Simulation summary

With PBE, we obtain for a 2D sheet of HfTiS₂Se₂ (space group Pm) (thickness 1 layer) (remark: doubtful: it includes the strain energy of another functional's geometry) a ΔHf of -1.32 eV atom⁻¹. Calculations on SnGe₂STe₂ (0 1 0) (space group Cm) (8.4 Å slab) with PBE yield an ionisation energy of 4.75 eV. With RPBE, we obtain for Ge₂Sn₅Si (space group R3m) (remark: doubtful: it includes the strain energy of another functional's geometry) a GeSi₃–GeSn₃ mixing energy (R3m endmembers as reference) of 38.50 meV atom⁻¹. With PBE+D3(BJ), we obtain for Nb substituting for W (site 1 of 2) in TaW2MoS8 (space group Pmm2) (25% Nb) a DOS within ~0.4 eV of EF of 0.335 states/eV per atom. With AM05, we obtain for MgIn₅ (space group P6̄2m) a DOS within ~0.2 eV of EF of 0.492 states/eV per atom. Calculations on HfZrGeSiO₈ (space group I4̄) with LAK (remark: doubtful: it includes the strain energy of another functional's geometry) yield a Hf₂GeSiO₈–Zr₂GeSiO₈ mixing energy (I4̄ endmembers as reference) of 1.079 meV atom⁻¹. With LDA, we obtain for the V_Te⁰ defect (site 1 of 2) in Zr₃Se₄Te₂ (space group P3m1) (simulation box of 36 atoms) (remark: doubtful) a DOS within ~0.4 eV of EF of 0.338 states/eV per atom. With optB86b-vdW, we obtain for a (111) film of Au3Cu (about 9 Å thick, with Ni for the outermost Au) (remark: doubtful) a DOS within ~0.2 eV of EF of 1.172 states/eV per atom. With PBE, we obtain for Co substituting for Os in FeSi-type OsSi (space group P213) (25% Co) a total spin moment per cell of 1 Bohr magnetons and a largest local magnetic moment (spin contribution) of 0.649 Bohr magnetons. With PBE, we obtain for ScSbSe₂Te (space group R3m) a direction-averaged hole mass mh (harmonic mean) of 0.550 m_e. With PBE, we obtain for BaSrTiVO₆ (space group Pmmm) a ΔHf of -2.92 eV atom⁻¹. With SCAN, we obtain for MgZnSSe (112̄0) (space group P3m1) (10.1 Å slab) an E_vac − E_CBM of 3.43 eV. With PBEsol, we obtain for CrB₄ (space group Immm) a ΔHf of -0.34 eV atom⁻¹. With PBEsol, we obtain for TiNbN₂ (space group I4₁/amd) an atomic volume of 9.9 A^3/atom. With PBE, we obtain for P₂TaNbO₈ (space group Immm) (remark: doubtful: the cell and its end members may not have kept one structure) a PTaO₄–PNbO₄ mixing energy (Cmmm endmembers as reference) of -4.131 meV atom⁻¹. Calculations on a sheet of Ge5SiAsP5 (space group Cm) (3 layers) with r2SCAN+D3(BJ) (remark: doubtful) yield an ionisation energy of 5.39 eV. Measurements on undoped TiS2 (C6, P-3m1) find an optical gap of 0.7 eV (298 K, Ti1+xS2, x near 0). Calculations on the Sᵢ⁰ defect in TiS₂ (space group I4₁/amd) (simulation box of 24 atoms) with PBEsol0 (remark: doubtful: the step to a band edge, which was taken from another method's bands, may not hold here) yield a calculated max. energy gap near EF of 1.221 eV and a calculated E_LUMO − E_HOMO of 1.221 eV. With MACE-MPA-0 (machine-learned potential), we obtain for the V_Ta⁰ defect in ZrTaB₄ (space group P6/mmm) (24-atom cell, chemical potentials of the pure elements) a defect formation energy of 3.43 eV. With MS2, we obtain for NbP (112̄0) (space group P6̄m2) (6.6 Å slab) a DOS within ~0.2 eV of EF of 0.622 states/eV per atom. With HSE06@PBE, we obtain for antifluorite K₂Se (1 1 1) (space group Fm3̄m) (4.3 Å slab) a calculated E_gap of 2.72 eV. Calculations on the V_Si⁰ defect (site 4 of 4) in PbSi₄C₅ (space group R3m) (simulation box of 30 atoms) with HSE06 yield a total spin moment per cell of 2 Bohr magnetons and a largest local magnetic moment (spin contribution) of 0.376 Bohr magnetons. With PET-OMat-S (machine-learned potential), we obtain for B₂NP (space group R3m) an atomic volume of 8.8 A^3/atom. Calculations on MgMn₆Ga₃As₃ (space group P6̄m2) with PBE yield a DOS within ~0.4 eV of EF of 0.584 states/eV per atom, a spin polarization around the Fermi energy of -15.36 % and a largest local magnetic moment (spin contribution) of 2.221 Bohr magnetons. Calculations on Co₂NiSi₆ (1 0 0) (space group I4/mmm) (3.8 Å slab) with PBEsol yield a surface energy per unit area of 1.80 J/m^2. Calculations on a 2D sheet of HgGeBrCl₅ with PBE+D3 (remark: doubtful) yield an E_vac − E_CBM of 4.89 eV. Calculations on Ge₃C (112̄0) (space group P3m1) (8.9 Å slab) with LDA yield a calculated minimum vertical band gap of 0.218 eV. Calculations on Co₆Pd (1 0 0) (space group C2/m) (3.9 Å slab) with PBEsol yield a surface energy per unit area of 2.97 J/m^2. With PBE, we obtain for Pd substituting for Ni in Ni (space group Fm-3m) (1 in 27) a DOS within ~0.4 eV of EF of 1.516 states/eV per atom, a spin polarization around the Fermi energy of -71.93 %, a total spin moment per cell of 17.82 Bohr magnetons and a largest local magnetic moment (spin contribution) of 0.726 Bohr magnetons. Calculations on Ta₂W₂Mo (0 1 0) (space group Fmm2) (4.6 Å slab) with r2SCAN yield a workfunction of 4.69 eV. With PBEsol, we obtain for TaNbC₂ (112̄0) (space group R3̄m) (6.3 Å slab) (remark: doubtful) a DOS within ~0.2 eV of EF of 0.428 states/eV per atom. With r2SCAN, we obtain for the (001) surface of Cu2Sb-type MnAlGe (space group P4/nmm) (17.5 Å film) (remark: doubtful: it includes the strain energy of another functional's geometry) a surface energy per unit area of 1.27 J/m^2. With LDA, we obtain for the V_Ge⁰ defect (3-fold site) in SnGe₂SeTe₂ (space group P3m1) (24-atom cell, chemical potentials of the pure elements) (remark: doubtful) a defect formation energy of 0.56 eV.